Computed values

| crystal | case | method | ⁷⁵As NQCC [MHz] | Voronoi spin population of the atom [electrons] |
|---|---|---|---|---|
| GaAs | point defect Ta_i, charge +1, spin 1, about C3v symmetry, nucleus: As with 4 Ga at 2.45 to 2.59 Å and 1 Ta at 2.89 Å, 2.89 Å from the atom with the most spin, mean of 3 alike | PBEsol on HSE06 geometries | 41.8 | 0.048 |